Compound & Symmetry & System & Method & Remark & Result \\
\hline
HF-covered rutile TiO$_2$(110) (2.6 HF/nm², initially bare) & - & A = 1.15 nm² per surface cell & HSE06//r²SCAN+rVV10 & a rebuilt layer, which a real surface needn't reach; sensitive to the slab's thickness & energy of the highest occupied electronic state in the slab's upper half, with the vacuum level at zero -8.73 eV; lowest unoccupied state in the upper half of the slab, referenced to the vacuum level -4.83 eV \\
unsupported 6-cation-layer (001) slab cleaved from ferroelectric o-Hf$_{0.5}$Zr$_{0.5}$O$_2$ (Pca21) & - & c-axis polarization, alternating hafnium and zirconium planes, uptake of 4 H$_2$O per face, negative face gaining 1 H⁺ from the positive face, both per 26 Å² cell & r²SCAN+rVV10 & not checked against measurements & average metal–oxygen bond distance for O bonded to 3 cations at the negatively poled surface 2.11 Å; mean Bader charge on O atoms coordinated to 3 cations on the negatively poled surface -1.33 e; mean bond length ⟨d⟩ between OH and its 1 cation neighbour on the face with negative bound charge 2.18 Å; ⟨q$_{Bader}$⟩ for OH coordinated by 1 cation on the negative polar face -0.68 e; average M–(μ_2-OH) bond length at the P− surface 2.16 Å; average QTAIM charge of OH with 2 cation neighbors at the surface with negative polarization charge -0.68 e \\
rhombohedral LaAlO3 & R-3c & interstitial Pt & r²SCAN with HSE06 band edges & a lower state may be missing; a further charge may be stable; the carriers may be the host's own; a charge may not be stable & upper limit of the stable charge-state range 3 e \\
reaction CoCl2* + Si* → CoCl* + SiCl* on Co/Si-terminated CoSi(100) & - & - & rev-vdW-DF2 & this method puts whole depositions too far uphill & Δ$_r$E for separately adsorbed species 0.44 eV \\
a Ga dangling bond (backed by three N) near the interface of Si3N4 on the polar faces of GaN & - & 0.6 Å into the GaN from interface 1, the Ga face, (0001), of GaN against Si3N4, total charge +1, reaction: Ga-H + H on an anion → bare Ga + H2 & HISS & one path at one site in one model; not checked against measurements & energy of the reaction's starting state measured from an isolated uncharged dangling bond, H$_2$ in vacuum and a hole at the GaN valence-band top -2.12 eV; transition state energy (E$_{TS}$) with respect to the isolated neutral DB, gaseous H$_2$ and a hole at the GaN valence band edge -1.66 eV; energy of the reaction end point, taking the isolated charge-neutral dangling bond plus H$_2$(g) plus a hole at the GaN VBM as zero -2.77 eV \\
a-In-Zn-O (In:Zn = 1:1) containing an H_i defect & - & 162-atom model no. 7, E$_F$ = E$_{CBM}$, chemical potential from ½H$_2$ & HISS & a learned potential made the glass; not checked against measurements & lowest defect formation energy over all sites, charge state +1 -1.11 eV; formation energy at the most stable site in charge state -1 (hydride only at charge -1) 0.48 eV \\
Mo(C$_6$H$_6$)(CO)$_3$ + HI + H$_2$ thermal ALD of Mo on an Mo(110) substrate, reactants dosed in the order listed & - & doses: 10 Pa for 2 s then 100 Pa for 10 s then 100 Pa for 10 s, with 5 s purges & a mean-field microkinetic model on rev-vdW-DF2 (worse than guessing on published processes) & this model missed its lab check; the model has no sink for the precursor's carbon, so any that stays limits growth; no growth of Mo, with solid MoC favoured; that may be false, as this functional puts deposition too far uphill & net number of Mo atoms deposited per unit area per cycle at 300 °C 0.055 atoms/nm² \\
regular Si-O bond near the interface of SiO2 on Si0.75Ge0.25(001) strained to Si & - & 0.6 Å into the Si0.75Ge0.25 from interface 1, total charge 0, reaction: Si-O + H2O → Si-OH + H-O & HSE06 & one path at one site in one model; not checked against measurements & initial-state energy relative to the isolated neutral site and gas-phase H$_2$O 0.21 eV; energy of the transition state with respect to the neutral site plus free H$_2$O 1.79 eV \\